Simulation summary

revTPSS predicts that Sc<sub>2</sub>Zr<sub>3</sub>N<sub>4</sub> (space group #164) (remark: the magnetic order is undecided) has a largest atomic moment of 0.05 μB, a magnetisation of 0.03 T and a size of the spin polarisation at Fermi level of 27 %.

r2SCAN+U gives AlVMoO<sub>7</sub> (space group #62) a formation energy of -2.43 eV per atom.

PBEsol predicts that Pb<sub>5</sub>Ti<sub>5</sub>O<sub>14</sub> (space group #1) has a shear modulus of 44 GPa and a Young's modulus of 113 GPa.

r2SCAN predicts that Dy<sub>5</sub>SiS<sub>5</sub> (space group #8) has a bulk modulus of 72 GPa.

BEEF-vdW, on RPBE's structures predicts that the Mg<sub>3</sub>InN(1 0 0) surface (space group #221) has an adsorption energy of Cl by BEEF-vdW of -2.41 eV.

r2SCAN gives an interstitial Co atom in Ba<sub>4</sub>Nb<sub>14</sub>O<sub>23</sub> (space group #65) a binding energy of one added Co atom of -3.29 eV, a volume that one added Co atom takes up of 10.7 Å³ and a change of the cell's net moment with one Co atom added of 3.08 μB.

r2SCAN gives the (110) surface of TiFe (space group Pm-3m) an adsorption energy of whole H2O in r2SCAN of -0.79 eV.

r2SCAN gives pyrochlore manganese pyroantimonate a calculated band gap of 0.51 eV.

r2SCAN predicts that a neutral C vacancy defect in Nb<sub>2</sub>VC<sub>2</sub> (space group #12) has a change of the net moment by a vacancy of 0.00 μB.

r2SCAN gives K<sub>4</sub>Bi<sub>2</sub>O<sub>5</sub> (space group #2) a depth of the self-trapped hole's level of 1.40 eV and a hole self-trapping energy of 0.589 eV.

HSE06 predicts that Ag2CdO4 (space group I41/amd) has a calculated least direct gap of 2.27 eV and a calculated band gap with spin-orbit coupling of 1.99 eV.

r2SCAN predicts that the Co<sub>7</sub>NiSi<sub>16</sub>(3 3 1) surface (space group #225) (NSP calculation) has a surface energy of 1.89 J/m².